DFT results

compound; symmetry; system; theory; remark; substitution energy [eV]
ScAlO3 perovskite; -; Ba incorporated on the Sc sublattice (Ba_{Sc}), 1 in 8; r2SCAN+D3(BJ)-ATM; doubtful: it includes the strain energy of another functional's geometry; 6.9
Ca1 Cu3 Se3; R-3; Pb incorporated on the Ca sublattice (Pb_{Ca}), 1 in 4; DFT (PBEsol); -; 3.2
Bi2 Mg1 O6; P42/mnm; Mn incorporated on the Bi sublattice (Mn_{Bi}), 1 in 8; r2SCAN+rVV10; -; -1.0
stibnite Sb2S3; -; Ni incorporated on the Sb sublattice (Ni_{Sb}) (5-fold site), 1 in 16; r2SCAN+rVV10; -; 0.9
Pd8 Se1 Zn2; P4/mmm; Br incorporated on the Se sublattice (Br_{Se}), 1 in 4; DFT (PBEsol); -; 1.5
Hf3Zr2S4Se6; -; Sb substituting for Hf (next to 6 Se) in a sheet, 1 in 6; r2SCAN+rVV10; doubtful: it includes the strain energy of another functional's geometry; 4.4
F1 Li1 O4 Si1 Sr2; P21/m; Ga incorporated on the Si sublattice (Ga_{Si}), 1 in 4; HSE06 hybrid DFT; doubtful: it includes the strain energy of another functional's geometry; 6.7
Br6 Cs2 Hg1 Sn1; Fm-3m; Sb incorporated on the Sn sublattice (Sb_{Sn}), 1 in 4; DFT-LDA; doubtful: it includes the strain energy of another functional's geometry; 0.6
Ba1 Sn2 Zn1; C2/c; Au incorporated on the Zn sublattice (Au_{Zn}), 1 in 8; PET-OMat-S (machine-learned potential); -; -0.7
Al5 W1; P6322; Ir incorporated on the Al sublattice (Ir_{Al}) (site 3 of 3), 1 in 30; PET-OMat-S (machine-learned potential); -; -1.0
Co9 Nb2 W1; P4/mmm; Ta incorporated on the Nb sublattice (Ta_{Nb}), 1 in 8; DFT (PBEsol); -; -0.3
ordered Mg0.25Hg0.75Se; I-42m; Ga incorporated on the Hg sublattice (Ga_{Hg}) (site 1 of 2), 1 in 12; vdW-DF3-opt1; -; -0.5